| Compound | Symmetry | System | Functional | Remark | Result |
|---|---|---|---|---|---|
| Si(100)-(2×1), with one F on each dimer atom | - | etch step (*Si)2(*SiF)Si• + SF6(g) → (*Si)2(*SiF)SiF + SF5(g) (the dangling bond taking F from SF6), 1.18 nm² cell | r²SCAN+rVV10 | this method missed its lab check on barriers; semilocal DFT tends to lower or remove radicals' barriers | activation energy Ea, referenced to the adsorbed state 0.54 eV; energy of the TS referenced to the separated reactants 0.23 eV; overall activation barrier including product desorption (maximum energy increase from any state to a subsequent one) 0.54 eV |
| hydroxylated (1̄11) face of monoclinic-phase HfO₂ bearing 2.3 terminal and 2.3 bridging OH groups per square nanometer | - | Si atom (in C2H7OSi; bonded to O and 2 C, and to O of the surface) of the adsorbed product of the step O-SiMe2(NMe2)* + H2O → O-SiMe2(OH)* + HNMe2 (earlier: SiMe2(NMe2)2 binds at O-H and loses NMe2 as HNMe2), adsorbed at a surface density of 0.76 × 10¹⁴ per cm² | r²SCAN ΔSCF on r²SCAN+rVV10 geometries | its lab check passed, but had no case like this; the product may have lower forms | BE(Si 2p3/2) relative to E_vac of the surface prior to adsorption (single-line experimental calibration) 106.61 eV |
| the reaction MoO2(CH3)Cl* → MoO2Cl* + CH3* on Mo(321) | - | - | rev-vdW-DF2 | this method missed its lab check; the barrier may be too low, as DFT didn't follow the whole path | activation energy from the adsorbed reactant 0.24 eV |
| clean (001) surface of C54-type TiSi₂ | - | tricarbonyl(trimethylenemethane)ruthenium adsorbed on a full inhibitor layer of trimethoxy(propyl)silane (bound by Si(nPr)(OMe)3 → SiC5H13O2* + CH3O*; 1.3 per nm²), A = 1.57 nm², P = 10 Pa | transition-state theory on optB88-vdW//r²SCAN+rVV10 | not checked against measurements; the slab has a lower form; with estimated vibrations | common logarithm of the fraction of sites occupied by the intact molecule at equilibrium at 250 °C, disregarding reactions -6.9 |
| BuOH adsorbed on amorphous Al2O3 with 7.2 OH per nm² | - | coverage 0.90 per nm², intact | rev-vdW-DF2//r²SCAN+rVV10 | not checked against measurements; one small patch, and a learned potential made the glass; the surface is metastable, as it has a lower form | electronic adsorption energy ΔE_ads, exothermic negative -1.19 eV |
| surface reaction TaCl₂(a) → TaCl(a) + Cl(a) on the N termination of ε-TaN(101̄1) | - | - | harmonic transition-state theory on rev-vdW-DF2 | this method missed its lab check on barriers | base-10 logarithm of the forward reaction rate constant in s⁻¹ at 200 °C 10.4; base-10 logarithm of the forward reaction rate constant in s⁻¹ at 300 °C 10.8; base-10 logarithm of the forward reaction rate constant in s⁻¹ at 400 °C 11.1; base-10 logarithm of the per-site reverse rate constant in s⁻¹ at 300 °C and unit coverages 8.1 |
| substrate-free ZrO₂ film 6 cation layers thick, cut parallel to the (110) plane of the tetragonal P42/nmc crystal | - | HF adsorbed on both surfaces at 1 per 26 Å² each, indexed to lattice parameters 3.6, 3.6 and 5.2 Å | LDA on r²SCAN+rVV10 geometries | not checked against measurements | bulk energy of the parent phase with respect to monoclinic P21/c bulk 54.7 meV per cation |
| wurtzite ZnO | P63mc | P on O's site, neutral, 1 unpaired electron, 1e20 defects/cm³, averaged over directions | HSE06 (partly with r²SCAN force constants) + T-matrix and Boltzmann transport | the same calculation in r2SCAN missed its lab check; leaves out scattering by the defect's spin or reorientation; the change in the bonds probably reaches beyond the atoms calculated | lattice thermal conductivity at room temperature with defect scattering from the mass difference only 53.6 W/(m K); κ_lat at room temperature with the defect modeled as a pure force-constant perturbation 29.9 W/(m K) |
| PdSi | Pnma | Siᵢ, non-split, open-site interstitial, lowest E_f of those found | RPBE + dilute-defect thermodynamics with r²SCAN vibrations | not checked against measurements | log10 ceq (per lattice site) at 400 °C, stoichiometric composition -18.1; log10 of the equilibrium defect site fraction (per lattice site) at 400 °C, 0.2 at.% Pd excess -21.7; log10 of the equilibrium defect site fraction (per lattice site) at 400 °C, 0.2 at.% Si excess -15.4 |
| Σ3 [11̄0](111) symmetric tilt grain boundary in fcc Au | - | - | GGA-PBEsol | the same calculation in r2SCAN missed its lab check; sensitive to the k-points | GB energy 0.016 J/m2 |
| GaN | P6₃mc | substitutional Sc on the Ga site at the (0001) extrinsic stacking fault, in the q = 0 charge state | r²SCAN | - | Bader charge of Sc at the site nearest the fault plane 1.89 e; nearest-neighbor distance of Sc on the site nearest the fault plane 2.054 angstrom; scandium Bader net charge away from the fault (bulk-like site) 1.90 e; shortest bond length of Sc in the bulk-like region away from the fault 2.056 angstrom; V_rel (far from the fault) 5.7 Å3 |
| β-Si3N4(0001) with 6.0 NH2 and 6.0 NH per nm² | - | reaction N-H* + N-Hf(NH2)3* → (N)2Hf(NH2)2* + NH3 (condensation; following N-H* + HfCl4 → N-HfCl3* + HCl and then N-HfCl3* + NH3 → N-HfCl2(NH2)* + HCl and then N-HfCl2(NH2)* + NH3 → N-HfCl(NH2)2* + HCl and then N-HfCl(NH2)2* + NH3 → N-Hf(NH2)3* + HCl; the grafted Hf is bonded to one N and two NH2 of the surface), 1.50 nm² cell | transition-state theory on ωB97M-V//r²SCAN+rVV10 | not checked against measurements | log10 of the rate coefficient for crossing the barrier, in s⁻¹, at 100 °C 9.6; log10 of the rate coefficient for crossing the barrier, in s⁻¹, at 200 °C 10.3; log10 of the rate coefficient for crossing the barrier, in s⁻¹, at 300 °C 10.8; log10 of the rate coefficient for crossing the barrier, in s⁻¹, at 400 °C 11.1 |
| HfSi₂ | Cmcm | mode I cleavage on (001), C49 structure, axes c < a < b | r²SCAN | this method missed its lab check; leaves out plastic flow and lattice trapping | Griffith fracture toughness K_Ic (min. over crack front orientations) 0.90 MPa m^0.5; maximum Griffith mode-I fracture toughness over crack-front directions 0.93 MPa m^0.5 |
| neutral Cr atom interacting with a neutral Fe atom in vacuum | - | lowest state identified, negative values mean the iron end is negative | scalar-relativistic r²SCAN | - | μ at 1.8 Å separation -0.96 D; μ at 2 Å separation -1.20 D |
| an isolated pair of neutral I and Au atoms | - | lowest electronic state found, head-on collision, by centre-of-mass energy | scalar-relativistic MP2 | not checked against measurements | closest-approach distance at 1000 eV 0.776 angstrom; closest-approach distance at 3000 eV 0.570 angstrom |
| h-BN | P63/mmc | C on B's site, at the measured lattice, charge +1, atom: B with 3 N at 1.42 to 1.49 Å, 2.5 Å from the defect | r²SCAN ΔSCF | such values missed their lab check, which had only other elements | B 1s core-level binding energy shift from the defect-free crystal 1.40 eV; initial-state term of ΔEB(B 1s) (defective minus perfect crystal) 1.43 eV; screening contribution to the B 1s binding-energy shift with respect to the pristine crystal -0.03 eV |
| quartz (SiO₂) | P3₂21 | Hf(Si)–V(O) center, charge +1, spin 1/2, about C1 symmetry, nucleus: O with 1 Si at 1.62 Å and 1 Hf at 1.88 Å, 4.02 Å from the atom with the most spin | DD-PBE0 on HSE06 geometries | this charge is never the stable one | ¹⁷O isotropic hyperfine coupling constant -2.91 MHz; uniaxial hyperfine constant b of the oxygen-17 nucleus (A∥ = a + 2b) -0.50 MHz; CQ(¹⁷O) -3.22 MHz; atomic spin population (Voronoi partitioning) 0.002 electrons |
| Al₃Ta(213) surface | I4/mmm | outer planes as cut: Al/Ta/Al/Al at depths of 0.0/0.4/0.7/1.1 Å, axes: 3.8 × 3.8 × 8.6 Å | RPBE//rev-vdW-DF2 | not checked against measurements | specific surface energy (at mid-range chemical potentials) 1.86 J/m2 |
| the gas-phase reaction GeH3(vinyl) → GeH3 + vinyl | - | - | a collision-limit estimate on PBE0-D3(BJ) | not checked against measurements | common logarithm of an upper bound on the high-pressure-limit rate constant in s⁻¹ at 200 °C -19.8; common logarithm of an upper bound on the high-pressure-limit rate constant in s⁻¹ at 300 °C -13.1; common logarithm of an upper bound on the high-pressure-limit rate constant in s⁻¹ at 400 °C -8.4 |
| pseudomorphic Pd film on Ir(111) | - | - | RPBE | the same calculation in r2SCAN+rVV10 missed its lab check on wetting; this method wrongly makes the bulk metal magnetic | differential formation energy per atom of monolayer 1, unstrained bulk metal reference (wetting if negative) -0.31 eV; incremental formation energy per atom of layer 2 vs. unstrained bulk metal -0.04 eV; incremental formation energy per atom of layer 3 vs. unstrained bulk metal 0.05 eV; Δγ for the first monolayer, bulk-metal reference -0.77 J/m2 |
| Rh(CH₂CHCH₂)₂ dissociation into Rh(CH₂CHCH₂) and CH₂CHCH₂ on the Si-terminated (011) surface of MnP-type RhSi (lattice axes b < a < c) | - | - | harmonic transition-state theory on optB88-vdW//rev-vdW-DF2 | the same calculation in rev-vdW-DF2 missed its lab check on barriers | base-10 logarithm of the forward reaction rate constant in s⁻¹ at 200 °C 9.3; base-10 logarithm of the forward reaction rate constant in s⁻¹ at 300 °C 10.1; base-10 logarithm of the forward reaction rate constant in s⁻¹ at 400 °C 10.6; base-10 logarithm of the per-site reverse rate constant in s⁻¹ at 300 °C and unit coverages 4.3 |
| a-SiN:H with 20 at.% H (Si₄₄N₆₂H₂₆ model) | - | reaction Si-H + NH3 → Si-NH2 + H2 of one molecule with one Si-H bond, at one 1.48 Å bond selected for a low transition-state energy, attacked Si coordinated by H (1.48 Å) and three N (1.72, 1.73 and 1.75 Å), leaving H by 1 Si | PBE0-D3(BJ) on r²SCAN+rVV10 geometries | barely checked against measurements; the glass is a bond-switching model; probably about 0.2 eV too low, to judge by coupled cluster on molecules; the highest of 2 saddles | TS energy (relative to the isolated molecule and bare glass) 0.91 eV; barrier to reaction from the molecule's energetically most favourable state beside the bond 0.69 eV |
| elementary step CH₄* + * → CH₃* + H* on Mo₃Si(110) with Si termination | - | - | optB88-vdW//rev-vdW-DF2 | not checked against measurements | ΔrE for separately adsorbed species 0.30 eV |
| Hf₀.₅Zr₀.₅O₂ (Pca2₁) | - | (111) epitaxial film, 0% biaxial strain, alloy modeled by one Hf₁₆Zr₁₆O₆₄ SQS | HSE06 on r²SCAN+rVV10 geometries | not checked against measurements | calculated Eg 5.72 eV |